monoclinic Cr<sub>2</sub>(PO<sub>4</sub>)Br (P2<sub>1</sub>/c, monoclinic) by r²SCAN+U -> phosphorus electric field gradient (V<sub>zz</sub>) -2.86 ×10²¹ V/m², P-site field-gradient asymmetry parameter 0.18, bromine electric field gradient (V<sub>zz</sub>) -12.6 ×10²¹ V/m², Br-site field-gradient asymmetry parameter 0.96, magnitude of the Br quadrupole coupling constant 94.1 MHz, highest-frequency Br NQR line 53.8 MHz
cubic Ba<sub>2</sub>ZnAmO<sub>6</sub> (Fm-3m, cubic) by r²SCAN shifted to the HSE06 gap -> coefficient of direct absorption for 589 nm light 0.00 per μm, photovoltaic efficiency limit of a 0.5 μm film from direct optical transitions 7.7 %